the orthorhombic LaYbO3(100) surface (Pnma) (6.0 Å film) was studied in DFT (r2SCAN) (remark: 4f levels left out), where its IP equals 5.4 eV.
The (010) surface of MgAgInSe3 (Cm) (4.2 Å film) was studied in TASK, where its IP equals 5.8 eV.
Within LAK, the trigonal LiGeBiTe3(11-20) surface (P3m1) (6.4 Å film) is found to have an IP of 4.8 eV.
Within DFT-PBEsol, the rhombohedral In5NAs3Sb(11-20) surface (R3m) (6.3 Å film) is found to have an IP of 4.9 eV.
Within DFT-PBEsol, the (110) surface of CdCN2 (I-42d) (13.8 Å film) is found to have an IP of 6.0 eV.
Within PBE0@PBE, the cubic Cs2PtF6(110) surface (Fm-3m) (6.3 Å film) is found to have an IP of 8.5 eV.
the tetragonal ZrPbO4(110) surface (I4_1md) (9.8 Å film) was studied in DFT (LDA), where its IP equals 7.9 eV.
Within DFT (LDA), the alpha-Sn(311) surface (9.9 Å film, hydrogen-capped) is found to have an IP of 4.8 eV.
Within r²SCAN+rVV10, the monoclinic InSeO3F(010) surface (P2_1/m) (10.2 Å film) is found to have an IP of 7.3 eV.
the tetragonal CdSe(001) surface (P4_2/mnm) (6.5 Å film) was studied in HSEsol, where its IP equals 6.1 eV. In the lab, CdSe (wurtzite, P63mc) shows an ionisation energy of 6.62 eV (photothreshold).
The (110) surface of NaAuC2 (P4/mmm) (7.9 Å film) was studied in DFT (LDA), where its IP equals 5.6 eV.
The (100) surface of Cu2GeSSe2 (Cmc21) (5.8 Å film) was studied in hybrid DFT (HSE06), where its IP equals 5.8 eV.